{"compound": "C12H9BrO", "space_group": "Cc", "method": "r²SCAN with spin–orbit coupling", "SOC-induced valence-band spin splitting [meV]": 0.00, "energy separation of the spin-split conduction bands [meV]": 0.00}
{"compound": "triclinic C10H20Cl3NbO2", "space_group": "P-1", "method": "r²SCAN+rVV10", "conduction-band density-of-states effective mass [m_0]": 14, "effective density of states for electrons at T = 300 K [cm^-3]": 1.3e+21, "gap to the next-higher conduction band [eV]": 0.00, "hole eff. mass [m_0]": 32, "m*_DOS,h [m_0]": 15, "effective density of states for holes at T = 300 K [cm^-3]": 1.4e+21}